| formula | case | theory | remark | total electron-impact ionization cross section at 100 eV [Å²] | total electron-impact ionization cross section at 200 eV [Å²] | total electron-impact ionization cross section at 500 eV [Å²] | total electron-impact ionization cross section at 1000 eV [Å²] |
|---|---|---|---|---|---|---|---|
| gaseous Ti(vinyl)Cl3 | name: trichloro(vinyl)titanium | binary-encounter-Bethe (BEB) theory on Hartree-Fock orbitals with an ωB97M-V threshold | not checked against measurements; Hartree-Fock's electronic state may differ from DFT's | 15.9 | 12.5 | 7.33 | 4.44 |
| gaseous SnH2Me2 | name: dihydridodimethyltin | binary-encounter-Bethe (BEB) theory on Hartree-Fock orbitals with an ωB97M-V threshold | not checked against measurements | 10.1 | 7.68 | 4.34 | 2.59 |
| gaseous GaBr2I | name: dibromoiodogallium | binary-encounter-Bethe (BEB) theory on Hartree-Fock orbitals with an ωB97M-V threshold | not checked against measurements | 14.0 | 10.6 | 6.12 | 3.72 |
| gaseous AlCl2(OSiMe3) | name: dichloro(trimethylsiloxo)aluminium | binary-encounter-Bethe (BEB) theory on Hartree-Fock orbitals with an ωB97M-V threshold | not checked against measurements | 20.5 | 16.1 | 9.34 | 5.63 |
| gaseous Si(iBu)F3 | name: trifluoro(isobutyl)silane | binary-encounter-Bethe (BEB) theory on Hartree-Fock orbitals with an ωB97M-V threshold | not checked against measurements | 14.6 | 12.3 | 7.60 | 4.71 |
| gaseous SiHF2I | name: difluoroiodosilane | binary-encounter-Bethe (BEB) theory on Hartree-Fock orbitals with an ωB97M-V threshold | not checked against measurements | 8.97 | 7.19 | 4.30 | 2.63 |
| gaseous ZrF4(NHMe2) | name: (dimethylamine)tetrafluorozirconium | binary-encounter-Bethe (BEB) theory on Hartree-Fock orbitals with an ωB97M-V threshold | not checked against measurements; Hartree-Fock's electronic state may differ from DFT's | 14.0 | 12.4 | 7.92 | 4.98 |
| gaseous TiCl4(NH3) | name: amminetetrachlorotitanium | binary-encounter-Bethe (BEB) theory on Hartree-Fock orbitals with an ωB97M-V threshold | not checked against measurements; Hartree-Fock's electronic state may differ from DFT's | 17.5 | 13.8 | 8.05 | 4.86 |
| gaseous Al(NCO)3 | name: tris(isocyanato)aluminium | binary-encounter-Bethe (BEB) theory on Hartree-Fock orbitals with an ωB97M-V threshold | not checked against measurements | 13.6 | 11.7 | 7.28 | 4.52 |
| gaseous NiOCl | name: chlorooxonickel | binary-encounter-Bethe (BEB) theory on Hartree-Fock orbitals with an ωB97M-V threshold | not checked against measurements; its ionization threshold is unsure; Hartree-Fock's electronic state may differ from DFT's | 7.06 | 6.02 | 3.86 | 2.45 |
| gaseous SiF3(SH) | name: trifluoro(sulfanyl)silane | binary-encounter-Bethe (BEB) theory on Hartree-Fock orbitals with an ωB97M-V threshold | not checked against measurements | 8.03 | 6.94 | 4.38 | 2.74 |
| gaseous C6F6 | name: hexafluorobenzene | binary-encounter-Bethe (BEB) theory on Hartree-Fock orbitals with an ωB97M-V threshold | not checked against measurements | 13.7 | 12.5 | 8.17 | 5.19 |
| gaseous InH3(CO) | name: carbonyltrihydridoindium | binary-encounter-Bethe (BEB) theory on Hartree-Fock orbitals with an ωB97M-V threshold | not checked against measurements | 7.81 | 6.44 | 3.98 | 2.48 |
| gaseous c-C2H4O | name: ethylene oxide | binary-encounter-Bethe (BEB) theory on Hartree-Fock orbitals with an ωB97M-V threshold | not checked against measurements | 6.54 | 5.38 | 3.24 | 1.99 |
| gaseous BCl2(OtBu) | name: (tert-butoxy)dichloroborane | binary-encounter-Bethe (BEB) theory on Hartree-Fock orbitals with an ωB97M-V threshold | not checked against measurements | 18.3 | 14.7 | 8.65 | 5.25 |
| gaseous SiH3(OSiMe3) | name: (trimethylsiloxy)silane | binary-encounter-Bethe (BEB) theory on Hartree-Fock orbitals with an ωB97M-V threshold | not checked against measurements | 16.5 | 12.9 | 7.51 | 4.53 |